Calculated properties

PBEsol gives Re$_3$Nb$_2$Ta$_2$ in I4/mmm a heat of formation of -0.31 eV per atom.